In–O bond cleavage in In(OH)2(H2O)-OIn(OH)2(H2O) (a cluster model of In2O3) by OH⁻ in aqueous solution (3 extra explicit H2O, [etchant] = 1 M, hydrolysis pathway) was studied in LC-ωPBE-D3(BJ)/SMD//B3LYP-D4 (remark: this method missed its lab check; the change with temperature is unreliable; the metal has fewer neighbors than in many solids, so may react far more easily than its film; the metal may hold too few waters; ωB97M-V's barriers on metals are below measured ones; forms with a further bridge, which can be much lower, were left out), where its log10 of the Eyring rate per bond in s⁻¹ (80 °C, 1 mol/L of etchant) equals 9.5.
Within r2SCAN with spin–orbit coupling + Boltzmann transport with a constant relaxation time, CaIn in I4/mmm (r2SCAN structure) (remark: the same calculation in r2SCAN missed its lab check on Hall coefficients for a constant mean free path; a component's sign depends on the scattering that is assumed; so anisotropic that a polycrystal's value can lie far from the mean) is found to have an ordinary weak-field Hall coefficient at 295 K (negative if electron-like) (field along a) of 0.656 ×10⁻¹⁰ m³/C, an ordinary weak-field Hall coefficient at 295 K (negative if electron-like) (field along c) of -2.57 ×10⁻¹⁰ m³/C and an ordinary weak-field Hall coefficient at 295 K (negative if electron-like) (averaged over directions) of -0.418 ×10⁻¹⁰ m³/C.
Within DFT-r2SCAN, a free-standing 1.17 nm thick (001) film of MoSi2 in I4/mmm (9 atomic layers, both faces Si-terminated and cut 1.29 Å above the next Mo layer, with 9.7 F atoms/nm² adsorbed in an ordered layer on the top face) (remark: this method missed its lab check on elements' work functions) is found to have a work function (mean of the top and bottom faces) of 5.58 eV.
A surface Ir atom (bonded to 9 Ir, and to N of the adsorbate; 0.1 Å above the adsorbate-free surface's top heavy atom; one of 3 alike) beside the adsorbed product of the step NMe2* → NMe* + CH3* (earlier: NMe2 is adsorbed alone) on clean (111) surface of iridium (adsorbed at a surface density of 0.98 × 10¹⁴ per cm²) was studied in PBEsol ΔSCF on r2SCAN+rVV10 geometries (remark: its lab check passed, but had no case like this; the product may have lower forms), where its core-level Ir 4f7/2 binding energy (from the Fermi level, calibrated to one measured line) equals 60.59 eV and its core-level Ir 4f7/2 binding-energy shift (relative to the substrate's own line) equals -0.22 eV.
An O atom (bonded to 1 In, 1 Ga and 2 Zn; 2.96 Å from the defect) at an O vacancy holding one H (charge +1; as H on metal; the missing O was bonded to 3 In; nearest metals In at 2.1 Å, In at 2.2 Å, In at 2.4 Å, In at 3.1 Å and In at 3.2 Å) in amorphous oxide with a metal composition of In:Ga:Zn = 4:2:3 was studied in LAK on r2SCAN geometries (remark: such values missed their lab check; a learned potential made the glass), where its quadrupole coupling C_Q of ¹⁷O equals -2.46 MHz.
Within transition-state theory on RPBE//r2SCAN+rVV10, the reaction N-H* + AlMe3 → N-AlMe2* + CH4 (first ligand exchange) on α-cristobalite SiO2(101) with 4.9 NH2 per nm² (1.63 nm² cell) (remark: r2SCAN+rVV10 missed its lab check on barriers; the surface is metastable, as it has a lower form) is found to have a log10 of the rate constant of crossing the barrier in s⁻¹ (from the adsorbed state, 100 °C) of -3.0, a log10 of the rate constant of crossing the barrier in s⁻¹ (from the adsorbed state, 200 °C) of 0.1, a log10 of the rate constant of crossing the barrier in s⁻¹ (from the adsorbed state, 300 °C) of 2.2 and a log10 of the rate constant of crossing the barrier in s⁻¹ (from the adsorbed state, 400 °C) of 3.6.
Al diffusing by the vacancy mechanism in nickel monosilicide in Pnma, No. 62 (Si-site species + V_Si pair, cell setting with b < a < c) was studied in optB86b-vdW on r2SCAN geometries (remark: the same calculation in r2SCAN missed its lab check; an upper bound), where its activation energy of diffusion at a fixed vacancy concentration equals 1.48 eV.
Within r2SCAN+rVV10, tetragonal (P42/nmc) ZrO2 with Gd on 6.25% of the cation sites and compensating vacancies on 1.56% of the O sites (clamped to the polar phase's (001) plane at -1% biaxial strain, in its own lowest orientation, one quasi-random Zr30Gd2O63 cell) (remark: not checked against measurements) is found to have a shortest edge of the pseudocubic cell of 5.037 Å, a middle edge of the pseudocubic cell of 5.122 Å and a longest edge of the pseudocubic cell of 5.224 Å.
An O atom (bonded to 1 Ga and 2 Zn; 3.88 Å from the defect) at an O vacancy holding one H (charge +1; as H on metal; the missing O was bonded to 2 In and 1 Ga; nearest metals Ga at 1.8 Å, In at 2.3 Å, In at 2.7 Å, Zn at 3.2 Å and In at 3.5 Å) in a-InGaZnO4 at a low density of 4.75 g/cm³ was studied in LAK on r2SCAN geometries (remark: such values missed their lab check; a learned potential made the glass), where its quadrupole coupling C_Q of ¹⁷O equals 3.43 MHz.
Pca2₁ ZrO2 ((001) thin film under +2% biaxial strain) was studied in DFT-PBEsol (remark: not checked against measurements), where its mean static permittivity (at fixed strain) equals 29.0, its static permittivity normal to the film (at fixed strain) equals 29.5, its mean optical permittivity equals 5.52, its static permittivity along the long axis a (at fixed strain) equals 23.9, its static permittivity along b (at fixed strain) equals 33.7 and its static permittivity along the polar axis c (at fixed strain) equals 29.5.
Within ωB97M-V//ωB97X-D3(BJ), the gas-phase dissociation Ir(Me-amd)(cod)⁺ → Ir(cod) + Me-amd⁺ (rearranged) (Me-amd: N,N'-dimethylacetamidinato, cod: 1,5-cyclooctadiene) (remark: not checked against measurements) is found to have a dissociation energy at 0 K of 6.63 eV.
The band of the antisymmetric N-H stretch of NH2 bonded to Si (the higher in wavenumber of 2 such; one mode per cell) at the reacting site after the step N-H* + MoO2Cl2 → N-MoO2Cl* + HCl on silicon (100)-(2×1) surface with one NH2 group and one hydrogen atom per dimer and the groups lined up on one side of the row (A_cell = 1.2 nm²) was studied in rev-vdW-DF2 (remark: the product may have lower forms), where its mean length of the stretching bonds equals 1.022 Å.
perovskite BaZrO3 ((001) film at 0% biaxial strain, space group C2/m, pseudocubic axes a ≤ b) was studied in DFT (LDA) (remark: not checked against measurements; its symmetry isn't settled), where its lattice constant a equals 4.146 Å, its lattice constant b equals 4.146 Å, its lattice constant c equals 4.156 Å, its volume per formula unit equals 71.44 Å³, its mean bond angle at the anions that join octahedra equals 171.0 degrees and its largest deviation of a cell angle from 90° equals 0.1 degrees.
Within DFT-HSE06, Si on Hf's site in monoclinic HfO2 in P21/c (net spin 1 μB at charge +1 and 0 μB at charge 0) (remark: the host also self-traps holes; from an extrapolated curve; such barriers missed their lab check, and real ones can be far lower) is found to have a classical capture barrier from the configuration-coordinate curves (hole capture at charge 0) of 0.06 eV and a Marcus capture barrier (hole capture at charge 0) of 0.09 eV.
fluorinated wurtzite-phase ZnO(10-10) in a rearranged configuration carrying F, with O atoms replaced at an areal density of 1.5 nm⁻², each by 2 F (A = 1.34 nm² per surface cell) was studied in r2SCAN+rVV10 (remark: a rebuilt layer, which a real surface needn't reach), where its highest occupied level of the slab's upper half (relative to vacuum) equals -7.80 eV and its lowest unoccupied level of the slab's upper half (relative to vacuum) equals -5.98 eV.
Within r2SCAN+rVV10//rev-vdW-DF2, BH2 adsorbed on Cl-precovered Mo(110) with 8.9 Cl atoms per nm² (lateral cell area: 1.12 nm²) (remark: the same calculation in rev-vdW-DF2 missed its lab check on clean surfaces; the layer rearranges into a higher form than its reference, and a lower one may exist) is found to have a formation energy (against BH3(g) and H2(g)) of -1.44 eV and a change in adsorption energy from the clean surface (positive if weaker) of 1.22 eV.